Computed values

We ran r2SCAN+rVV10 on non-crystalline (Al2O3)0.333(SiO2)0.667 (remark: a learned potential made the glass) and found that its gravimetric density is 2.562 g/cm³, its Young's modulus E is 86.5 GPa, its avg. CN of cations is 4.17, its average bond distance is 1.713 Å and its per-atom formation energy is -3.04 eV/atom.
We ran r2SCAN with HSE06's shift on non-crystalline As21Te50Se29 (at.%) (remark: a learned potential made the glass) and found that its real part of the refractive index at 1550 nm is 3.954.
When non-crystalline (ZnO)0.72(MgO)0.15(SnO2)0.13 is calculated with r2SCAN+rVV10 (remark: a learned potential made the glass), the gravimetric density is 5.453 g/cm³, the Young's modulus E is 102 GPa, the avg. CN of cations is 4.46, the average bond distance is 2.002 Å and the per-atom formation energy is -1.77 eV/atom.
We ran a learned potential on non-crystalline Ta0.45Si0.35Y0.2O1.062N0.708 and found that its specific mass is 5.943 g/cm³, its number density is 72.93 atoms/nm³ and its cation coordination number (average) is 5.158.
We ran a learned potential on non-crystalline (Ta2O5)0.419(Al2O3)0.295(La2O3)0.19(SiO2)0.095 and found that its specific mass is 6.058 g/cm³, its number density is 72.81 atoms/nm³ and its cation coordination number (average) is 5.623.
We ran r2SCAN+rVV10 on non-crystalline Sb52Se48 (at.%) (remark: a learned potential made the glass) and found that its gravimetric density is 5.467 g/cm³, its Young's modulus E is 22.9 GPa, its average number of nearest neighbors per atom is 2.63 and its per-atom formation energy is -0.114 eV/atom.
We ran r2SCAN with HSE06's shift on non-crystalline Ge40Si20Te13Se27 (at.%) (remark: a learned potential made the glass; this method failed a lab check: Tauc gap, between like materials) and found that its calculated Tauc optical gap is 0.774 eV.
When non-crystalline Sn8As20Te42Se30 (at.%) is calculated with r2SCAN with HSE06's shift (remark: a learned potential made the glass; this method failed a lab check: Tauc gap, between like materials), the calculated Tauc optical gap is 0.870 eV.